Computed values

Q: What does DFT (r2SCAN) give for Hf4 Zr1 [R-3m]?
A: The elastic constant (C11) is 177 GPa, the elastic constant (C12) is 69.1 GPa, the elastic constant (C13) is 57.0 GPa, the elastic constant (C33) is 186 GPa, the elastic constant (C44) is 37.0 GPa and the elastic constant (C14) is -17.8 GPa.

Task: estimate the DFT (r2SCAN) result for As4 Rh4 Sc3 [Immm].
Answer: elastic constant (C11) 240 GPa, elastic constant (C12) 110 GPa, elastic constant (C13) 110 GPa, elastic constant (C22) 274 GPa, elastic constant (C23) 97.1 GPa and elastic constant (C33) 279 GPa

Q: What does DFT (r2SCAN) give for Ga1 Ta6 W5 [Immm]?
A: The elastic constant (C11) is 376 GPa, the elastic constant (C12) is 183 GPa, the elastic constant (C13) is 169 GPa, the elastic constant (C22) is 372 GPa, the elastic constant (C23) is 181 GPa and the elastic constant (C33) is 369 GPa.

Q: What does DFT (r2SCAN) give for NaLi2Cu2O4 [C2/m]?
A: The elastic constant (C46) is -21.8 GPa.

Q: What does DFT (r2SCAN) give for Pt4 Sr3 Zn4 [Immm]?
A: The elastic constant (C44) is 24.8 GPa, the elastic constant (C55) is 28.6 GPa and the elastic constant (C66) is 26.4 GPa.

Task: estimate the DFT (r2SCAN) result for Sb1 Sc2 [I4/mmm].
Answer: elastic constant (C11) 101 GPa, elastic constant (C12) 42.8 GPa, elastic constant (C13) 55.7 GPa, elastic constant (C33) 150 GPa, elastic constant (C44) 34.2 GPa and elastic constant (C66) 57.3 GPa

Q: What does r2SCAN+rVV10 give for C8H4N2 [Pmn2_1]?
A: The elastic constant (C44) is 9.4 GPa, the elastic constant (C55) is 0.3 GPa and the elastic constant (C66) is -0.4 GPa.

Task: estimate the DFT (r2SCAN) result for B36 C1 Ca3 Si9 [R3m].
Answer: elastic constant (C11) 406 GPa, elastic constant (C12) 61.3 GPa, elastic constant (C13) 51.5 GPa, elastic constant (C33) 372 GPa, elastic constant (C44) 138 GPa and elastic constant (C14) -17.7 GPa

Task: estimate the DFT (r2SCAN) result for La1 Sc3 Y1 [C2/m].
Answer: elastic constant (C46) -12.6 GPa

Task: estimate the r2SCAN+U result for Cr1 Mn3 O6 [P1].
Answer: elastic constant (C24) 23.0 GPa, elastic constant (C25) -7.9 GPa, elastic constant (C26) 1.9 GPa, elastic constant (C34) 26.5 GPa, elastic constant (C35) -8.9 GPa and elastic constant (C36) 1.9 GPa

Q: What does DFT (r2SCAN) give for HfTaMn [Imma]?
A: The elastic constant (C44) is 76.1 GPa, the elastic constant (C55) is 38.6 GPa and the elastic constant (C66) is 76.6 GPa.

Q: What does DFT (r2SCAN) give for Fe3 O3 S2 Sr2 [Pbam]?
A: The elastic constant (C11) is 117 GPa, the elastic constant (C12) is 54.4 GPa, the elastic constant (C13) is 105 GPa, the elastic constant (C22) is 127 GPa, the elastic constant (C23) is 59.8 GPa and the elastic constant (C33) is 202 GPa.

Task: estimate the DFT (r2SCAN) result for BaMg3Al [P21/m].
Answer: elastic constant (C11) 56.0 GPa, elastic constant (C12) 12.6 GPa, elastic constant (C13) 13.4 GPa, elastic constant (C22) 59.3 GPa, elastic constant (C23) 22.4 GPa and elastic constant (C33) 45.2 GPa

Task: estimate the r2SCAN+rVV10 result for C16H20CoN14S2 [P-1].
Answer: elastic constant (C45) 1.6 GPa, elastic constant (C46) -1.2 GPa and elastic constant (C56) -2.0 GPa

Task: estimate the DFT (r2SCAN) result for Ba2 Ga3 Ni2 [C2/m].
Answer: elastic constant (C46) 2.9 GPa

Q: What does DFT (r2SCAN) give for Ba4 Sr1 [I4/m] (remark: elastically unstable)?
A: The elastic constant (C16) is -6.3 GPa.